Simulation summary

Formula, Case, Method, Remark, Result
5-layer stack of WS2 in AbA CaC AcA CaC AcA stacking, "sites lettered from the bottom, anions in capitals", rev-vdW-DF2, not checked against measurements, lattice constant (fixed at the lone layer's) 3.170 Å; interlayer binding energy (per interface) 22.79 meV/Å²; electrostatic potential step (vacuum above minus below) 61.1 mV; out-of-plane 2D polarization (positive upward) 0.541 pC/m
R-type H-MoTe2 homobilayer undergoing interlayer translation from AbA BcB to AbA CaC registry, "at -1% biaxial strain, sites lettered from the bottom, anions in capitals", r²SCAN+rVV10, not checked against measurements, lattice constant (fixed at the lone layer's with this strain) 3.501 Å; change in the electrostatic potential step (vacuum above minus below) 93.7 mV; switchable 2D polarization (half the magnitude of the change in the vertical dipole per area) 0.415 pC/m; interlayer binding energy 21.25 meV/Å²; sliding barrier 17.41 meV per unit cell; sliding barrier per area 1.640 meV/Å²
"a stack of MoS2, WS2 and MoS2 (bottom to top) in AbA BcB CaC stacking", "sites lettered from the bottom, anions in capitals, strained to a common lattice", rev-vdW-DF2, not checked against measurements, lattice constant 3.166 Å; interlayer binding energy (per interface) 22.46 meV/Å²; electrostatic potential step (vacuum above minus below) -123.3 mV; out-of-plane 2D polarization (positive upward) -1.092 pC/m
5-layer stack of WSe2 in AbA CaC BcB CaC AbA stacking, "sites lettered from the bottom, anions in capitals", DFT-LDA, not checked against measurements, lattice constant (fixed at the lone layer's) 3.252 Å; electrostatic potential step (vacuum above minus below) 0.0 mV; out-of-plane 2D polarization (positive upward) 0.000 pC/m
0°-aligned BN bilayer undergoing interlayer slip from Ab-Bc to Ab-Ca stacking, "at -4% biaxial strain, sites lettered from the bottom, anions in capitals", r²SCAN+rVV10, not checked against measurements, lattice constant (fixed at the lone layer's with this strain) 2.398 Å; change in the electrostatic potential step (vacuum above minus below) -189.4 mV; switchable 2D polarization (half the magnitude of the change in the vertical dipole per area) 0.838 pC/m; interlayer binding energy 20.95 meV/Å²; sliding barrier 3.83 meV per unit cell; sliding barrier per area 0.770 meV/Å²
α-In2Se3 bilayer with inward-facing fourfold-coordinated sides along the AcBbA BcCaB → AcBbA CaAbC sliding path, "under a vertical pressure of 0.5 GPa, sites lettered from the bottom, anions in capitals", DFT-LDA, "not checked against measurements; a layer's own planes slip at some shifts, so it may keep its form only by symmetry", lattice constant (fixed at the lone layer's) 3.982 Å; change in the electrostatic potential step (vacuum above minus below) 31.6 mV; switchable 2D polarization (half the magnitude of the change in the vertical dipole per area) 0.140 pC/m; peak interlayer shear stress 455 MPa
"stack of MoSe2, MoSe2 and WSe2 (bottom to top) in AbA BcB CaC stacking", "sites lettered from the bottom, anions in capitals, strained to a common lattice", rev-vdW-DF2, not checked against measurements, lattice constant 3.296 Å; interlayer binding energy (per interface) 22.53 meV/Å²; electrostatic potential step (vacuum above minus below) -67.8 mV; out-of-plane 2D polarization (positive upward) -0.600 pC/m
3-monolayer-thick InSe film stacked AbbA/BccB/CaaC from bottom to top, "sites lettered from the bottom, anions in capitals", r²SCAN+rVV10, -, lattice constant (fixed at the lone layer's) 4.005 Å
5-layer stack of MoS2 in AbA BcB AbA BcB CbC stacking, "sites lettered from the bottom, anions in capitals", r²SCAN+rVV10, -, lattice constant (fixed at the lone layer's) 3.171 Å
monolayer Ga2S3 in the α-In2Se3 structure, "at +2% biaxial strain, relaxed from a polar start, fourfold metal below and sixfold above", r²SCAN, not checked against measurements, lattice constant 3.680 Å; thickness between its outer atomic planes 5.83 Å; height of the middle anion above the metals' mean 0.331 Å; out-of-plane 2D polarization (positive upward) -13.36 pC/m; electrostatic potential step (vacuum above minus below) -1.509 V; mean in-plane 2D stress (positive if tensile) 2.90 N/m
a bilayer of α-In2Se3-type In2S3 (fourfold side down) on α-In2Se3-type In2S3 (fourfold side up) sliding from AcBbA BaAcB to AcBbA CbBaC stacking, "sites lettered from the bottom, anions in capitals", optB86b-vdW, "not checked against measurements; a layer's own planes slip at some shifts, so it may keep its form only by symmetry", lattice constant (fixed at the lone layer's) 3.882 Å
parallel bilayer of PtSe2 sliding from AbC AbC to AbC BcA stacking, "sites lettered from the bottom, anions in capitals", optB86b-vdW, not checked against measurements, lattice constant (fixed at the lone layer's) 3.710 Å